{"compound": "FeSi", "space_group": "P6₃/mmc", "system": "started as wurtzite", "method": "MACE-MPA-0 (machine-learned potential)", "energy relative to the P213 structure [meV/atom]": 729.4}
{"compound": "PtTi", "space_group": "P4/mmm", "method": "RPA@r2SCAN", "remark": "doubtful: it includes the strain energy of another functional's geometry", "energy relative to the P213 structure [meV/atom]": -101.9}
{"compound": "TaGe", "space_group": "P63/mmc", "method": "LDA", "remark": "doubtful: it includes the strain energy of another functional's geometry", "energy relative to the P213 structure [meV/atom]": 171.9}
{"compound": "GeRu", "space_group": "Pnma", "method": "vdW-DF3-opt2", "remark": "doubtful: it includes the strain energy of another functional's geometry", "energy relative to the P213 structure [meV/atom]": 52.20}